Computed values

Task: estimate the r²SCAN result for Pd₅Pt₄Au [P4/mmm].
Answer: imaginary part of the interband dielectric function at 3 eV 11 and imaginary part of the interband dielectric function at 5 eV 4.3

Q: What does r²SCAN give for NiPtCuAl [F-43m]?
A: The heat of formation is -0.55 eV atom⁻¹.

Q: What does r²SCAN give for MgCu₆Ge₂ [P4/mmm]?
A: The heat of formation is 0.03 eV atom⁻¹.

Q: What does r²SCAN with spin–orbit coupling give for Ag₂HgF₈ [P4/mcc]?
A: The VB spin splitting is 0.00 meV, the k-linear spin-splitting coefficient of the valence band is 0.00 eV Å, the conduction-band spin splitting Δc is 0.00 meV and the spin-splitting coefficient αCB is 0.00 eV Å.

Task: estimate the r²SCAN result for 193Ir Mössbauer spectroscopy of Y₂Hf₅Ir₃ [Cmc2₁].
Answer: ⟨δ⟩ relative to Ir metal 2.35 mm/s

Q: What does r²SCAN give for Sc₅Mg₄Ti [P4/mmm]?
A: The incompressibility is 54 GPa.

Q: What does r²SCAN give for V₄Mo₅ [C2/m]?
A: The Fermi-level density of states is 0.57 per eV per atom.

Q: What does r²SCAN+rVV10 shifted to the HSE06 gap give for LiTl₂AgTe₄ [I-4]?
A: The refractive index perpendicular to the c axis at 589 nm is 2.99 and the real part of the refractive index for E ∥ c at 589 nm is 3.03.

Task: estimate the r²SCAN result for Zr₁₀GaSb₆ [P-31m].
Answer: Zr 4d electron count per atom (filled states) 3.3, centroid of the occupied Zr 4d PDOS (EF = 0) -2.07 eV, Ga 4s electron count per atom (filled states) 1.2, centroid of the occupied Ga 4s PDOS (EF = 0) -6.59 eV, Ga 4p electron count per atom (filled states) 2.4 and centroid of the occupied Ga 4p PDOS (EF = 0) -2.12 eV

Task: estimate the r²SCAN result for VIrGa [Cmcm].
Answer: unsigned quadrupole coupling constant (QCC) of Ga 8.63 MHz and highest Ga NQR frequency 4.95 MHz

Q: What does r²SCAN+rVV10 give for CsPtUSe₃ [Cmcm]?
A: The Cs 5p electron count per atom (filled states) is 6.0, the centroid of the occupied Cs 5p PDOS (EF = 0) is -8.93 eV, the Pt 5d electron count per atom (filled states) is 8.8, the centroid of the occupied Pt 5d PDOS (EF = 0) is -3.04 eV, the U 6d electron count per atom (filled states) is 2.6 and the U 5f electron count per atom (filled states) is 2.9.

Task: estimate the r²SCAN+rVV10 result for CuMo₆Se₆ [C2/m].
Answer: ρλ along the worst axis 178 ×10⁻¹⁶ Ω m²

Q: What does r²SCAN+rVV10 give for K2PtSe2 [Immm]?
A: The hole effective mass along a is 0.92 m_0, the effective hole mass parallel to b is 1.7 m_0 and the hole effective mass along the c axis is 26 m_0.

Q: What does r²SCAN give for Rh₄Sn₅ [Fmmm]?
A: The imaginary part of the interband dielectric function at 3 eV is 13 and the imaginary part of the interband dielectric function at 5 eV is 10.

Q: What does r²SCAN give for Mn3Rh3Pt2 [Cmmm]?
A: The atomic volume is 14.2 Å^3/atom.

Task: estimate the r²SCAN result for Sc₂Ti₄Al₃N₃ [C2/c].
Answer: stiffness coefficient c46 1.1 GPa